Calculated properties

r²SCAN+rVV10 run on Si(001)-(2×1) surface terminated with hydrogen except at the reaction site, band of the antisymmetric deformation of SiH3 bonded to Ge (2 modes per cell) at the reacting site after the step SiH3CH3(g) → SiH3* + CH3* (at the two atoms of one dimer (bare Si and bare Ge)), 2.4 nm² surface cell (remark: not checked against measurements; the product may have lower forms) finished: per-cell infrared absorption intensity for light polarized normal to the surface = 2.6 km/mol
rev-vdW-DF2 run on hydroxylated (101) face of α-cristobalite SiO₂ with 4.9 OH nm⁻² present as single silanols, band of the symmetric Si-C stretch of CH3 bonded to Si (mixed with the symmetric Si-O stretch of O bonded to two Si; one mode per cell) at the reacting site before the step O-SiMe3* + AlMe3 → O-AlMe2* + SiMe4 (earlier: SiMe3(NMe2) binds at O-H and loses NMe2 as HNMe2), 1.6 nm² surface cell (remark: not checked against measurements; less sure, as it couples to atoms that were held) finished: per-cell infrared absorption intensity for light polarized normal to the surface = 4.5 km/mol